1. reaction Rh(MeCp)(chd)* → Rh(cyclo[C(CH2)CHCHCHCH])(chd)* + H* on Rh(211) precovered with 1.7 (MeCp) per nm², 1.78 nm² cell, chd: 1,3-cyclohexadiene: harmonic transition-state theory on RPBE//rev-vdW-DF2 (remark: the layer has a lower arrangement that the search missed; may be too fast, as any rise to the separated fragments isn't counted) log10 γ (reaction probability per gas-phase collision with the surface, no blocking by the layer, 300 °C) -14.5
2. amorphous indium-gallium oxide (1:5 In:Ga), Ga atom (bonded to 5 O; 3.78 Å from the defect) at an O vacancy holding one H (charge -1; as H on metal; the missing O was bonded to 3 Ga; nearest metals Ga at 1.8 Å, Ga at 1.8 Å, Ga at 2.6 Å, Ga at 3.4 Å and Ga at 3.5 Å): r2SCAN (remark: not checked against measurements; a learned potential made the glass; metals trap two of the electrons, and in HSE06 such forms are almost never as stable as charge +1; includes a lasting rearrangement of the glass; without the cell's charged background, about 0.2 eV higher per unit of positive charge; with the core hole its sign may differ) initial-state Ga 1s core-level binding energy shift relative to the Ga average in the defect-free film 0.09 eV, Ga 1s binding energy shift in the initial-state approximation, relative to the same atom without the defect 0.05 eV
3. ZnGaInO₄ (#10), vacancy-aluminum pair (VZn–AlZn), with its cations ordered, net spin 1 μB at charge 0 and 0 μB at charge -1: DD-r²SCAN (remark: one charge is never the lowest (negative U)) E(−/0) - E_VBM 1.51 eV, E_CBM - E(−/0) 2.57 eV
4. fluorinated (1̄11) facet of m-HfO₂ carrying 18.3 F per nm², recoil ejection of O from the surface, kick along the outward normal to the O atom, which has 3 O-Hf bonds to the surface and lies 1.84 Å below the highest atom, 1.31 nm² cell at 0 K: r²SCAN+rVV10 on r²SCAN geometries (remark: not checked against measurements) single-point removal energy of neutral O with no geometry optimization 10.01 eV
5. the reaction TiF4(g) + Si3H8(g) → TiSi2(s) + SiF4(g) + 4 H2(g): CCSD(T) with measured sublimation enthalpies and rev-vdW-DF2's formation energy of the solid ΔH_rxn(298 K) -2.94 eV
6. one hafnium atom on an unsupported 1H-WSe₂ monolayer with two neighbouring columns of selenium removed: r²SCAN+rVV10 (remark: this method missed its lab check) transition-state energy for penetration relative to the free atom -5.17 eV, energy at the through-sheet saddle point with respect to bulk hafnium 1.52 eV, transition-state energy of through-layer migration, adatom on the pristine layer as reference -3.39 eV
7. niobium cluster containing 5 atoms, supported on copper(100), lowest flat-lying form: r²SCAN+rVV10 shortest Nb-Nb distance in the cluster 2.29 Å, shortest distance to a surface Cu atom 2.45 Å, sum of the Bader charges of the cluster atoms 1.70 e, sum of the Hirshfeld spin moments of the cluster atoms 0.0 μ_B, E_adh (vs. isolated cluster at its as-adsorbed geometry, positive if bound) 12.43 eV
8. gas-phase dissociation InCp3⁺ → InCp2 + Cp⁺: ωB97M-V//ωB97X-D3(BJ) (remark: not checked against measurements) dissociation energy (T = 0 K) 3.01 eV
9. Mo(CH2CHCH2)Cp(CO)2 adsorbed on Mo(321) precovered with 6.6 CO per nm², 1.67 nm² cell: rev-vdW-DF2 (remark: an adsorbate's ring lies on the surface, and has nearly left its metal) Bader charge on the adsorbate (net) -2.82 e, Δφ on adsorption -0.22 eV, largest harmonic frequency of the adsorbed species 3150 cm^-1
10. wurtzite AlN (P63mc), Sc on Al's site next to a vacancy of Al, charge -2, spin 1/2, about C1 symmetry, nucleus: N with 4 Al at 1.89 to 1.90 Å, 2.89 Å from the atom with the most spin: r²SCAN on HSE06 geometries ¹⁴N nuclear quadrupole coupling constant -0.05 MHz, Voronoi atomic spin population ρ 0.037 electrons
11. hydroxylated α-Al₂O₃(0001) surface with 15.3 bridging OH groups per nm², C atom (in C4H10AlO2; bonded to H, O and 2 C) of the adsorbed product of the step O-AlMe(OiPr)* + H2O2 → O-Al(OMe)(OiPr)* + H2O (earlier: AlMe2(OiPr) monomer binds at O-H and loses Me as CH4), coverage 0.73 per nm²: r²SCAN ΔSCF on r²SCAN+rVV10 geometries (remark: not checked against measurements; the product may have lower forms) shift in carbon 1s binding energy from that of carbon bonded to H, O and 2 C in an isolated AlMe2(OiPr) molecule -1.81 eV, initial-state part of the C 1s shift (relative to C bonded to H, O and 2 C in gaseous AlMe2(OiPr)) -1.06 eV, final-state part of the C 1s core-level shift relative to C bonded to H, O and 2 C in gas-phase AlMe2(OiPr) -0.75 eV
12. Ta(CH₃)₃Cl₂ adsorbate on the Al termination of Al₃Ta(110) with an existing CH₃CH(CH₂)CH₃ adlayer (3.6 CH₃CH(CH₂)CH₃ nm⁻²), 1.4 nm² cell: rev-vdW-DF2 Bader charge on the adsorbate (net) -0.01 e, Δφ on adsorption -0.05 eV, largest harmonic frequency of the adsorbed species 3035 cm^-1
13. amorphous gallium-zinc oxide (1:1 Ga:Zn), O atom (bonded to 1 Ga and 2 Zn; 3.23 Å from the defect) at an O vacancy (charge 0; the missing O was bonded to 1 Ga and 2 Zn; nearest metals Ga at 1.5 Å, Zn at 1.6 Å, Zn at 1.8 Å, Zn at 2.9 Å and Zn at 3.8 Å): r2SCAN (remark: not checked against measurements; a learned potential made the glass; with the core hole its sign may differ) initial-state O 1s core-level binding energy shift relative to the O average in the defect-free film -0.64 eV, O 1s binding energy shift in the initial-state approximation, relative to the same atom without the defect 0.11 eV
14. single O atom inserted into amorphous W₄N, in one cell, at the highest saddle of the easiest endless path, with nearby atoms W 1.91, W 1.99, W 2.04 Å away, without zero-point energy: r2SCAN (remark: not checked against measurements; a most stable site has a host atom moved to another place, and a lower one may have been missed; for H in metallic glasses such barriers are mostly above the measured ones; a learned potential made the glass) Ea for diffusion 2.47 eV
15. WC (#187), palladium substitutional on tungsten (PdW): PBEsol on r²SCAN geometries (remark: not checked against measurements) dissolution energy of Pd with elemental bulk Pd and W as reference states 3.60 eV
16. gas-phase protolytic release of cyclopentadiene from CpTa(CO)4 by CH₃OH, leaving Ta(CH₃O)(CO)₄: ωB97X-D3(BJ) entropy of reaction at 298 K and 1 bar 13.5 J/(mol K), ΣZPE(products) − ΣZPE(reactants) -3.6 kJ/mol
17. the reaction SiH2Cl2* → SiHCl2* + H* on Si-terminated IrSi(011) (axes b < a < c) precovered with 5.1 F per nm², 1.57 nm² cell: optB88-vdW//rev-vdW-DF2 (remark: the same calculation in rev-vdW-DF2 missed its lab check on clean surfaces' barriers; it may split as it lands) ETS − EIS, with the adsorbed reactant as initial state 0.16 eV
18. InGaZnO4 (R3m) with Re on 11.1% of the In sites (1.4×10²¹ cm⁻³), crystal with Ga and Zn in separate layers, periodic array of neutral dopants, at the undoped r2SCAN lattice, no spin-orbit coupling: HSE06 on r²SCAN geometries (remark: not checked against measurements; unreliable, as the coarse k-mesh may polarize the carriers falsely) mag. moment/dopant 3 μ_B, atom-resolved magnetic moment M(Re) 2.44 μ_B, magnetic moment on the atoms neighboring Re 0.11 μ_B
19. CuAu-ordered GaAlAs2 (P-4m2), Ce on Ga's site, an ordered alloy, with the pure elements as reservoirs: HSE06 (remark: a hybrid suits this metal reservoir poorly; not checked against measurements) formation energy for EF in the middle of the band gap -0.71 eV, stable charge state q at midgap EF 0.00 e, E_f(q = 0, EF = E_VBM) -0.71 eV
20. hafnon (HfSiO₄), niobium substitutional on silicon (NbSi), in the growth that favours it most, with chemical potentials relative to the elements of -1.35 eV for Nb and -2.27 eV for Si: r²SCAN with HSE06 band edges (remark: an unsure finite-size correction; not converged with the cell's size; not checked against measurements) E_f(q = -5, EF = E_VBM) 34.77 eV
21. *SiICH₃ → *CH₃ + *SiI on the Si-terminated (110) facet of Mo₅Si₃: optB88-vdW//rev-vdW-DF2 (remark: the same calculation in rev-vdW-DF2 missed its lab check) ETS − EIS, with the adsorbed reactant as initial state 1.62 eV
22. Cl substituting for Co at the Σ9 (221)[1-10] symmetric tilt grain boundary in fluorite CoSi2, one solute atom per 1.27 nm²: PBEsol (remark: not checked against measurements) energy change on moving the solute from a substitutional site in bulk CoSi₂ to the most stable segregation site -0.07 eV
23. hydrogen interstitial (H_i) in a-In-Sn-Zn-O with In:Sn:Zn = 4:1:1, 150-atom sample no. 2: HSE06 (relaxed in HSE06) (remark: a learned potential made the glass; the activation energy is too high, to judge by measurements on In-Ga-Zn oxides) long-range migration barrier from the lowest-energy site, charge state +1 1.19 eV
24. α-cristobalite SiO2(101) with 4.9 single silanols per nm², Ti atom (in C9H17N2O3Ti; bonded to 2 N and C, and to O of the surface) of the adsorbed product of the step O-Ti(C5H5)(NMe2)2* + O3 → O-Ti(NMe2)2(C5H5O3)* (earlier: TiCp(NMe2)3 binds at O-H and loses NMe2 as HNMe2), coverage 0.61 per nm²: r²SCAN+rVV10 (remark: the product may have lower forms) min. Ti-N bond distance 1.86 Å, distance from Ti to its farthest bonded N neighbor 1.91 Å, d(Ti–C) 2.16 Å, adsorbate–surface Ti–O bond length 1.84 Å, height relative to the topmost heavy atom of the surface before adsorption 1.5 Å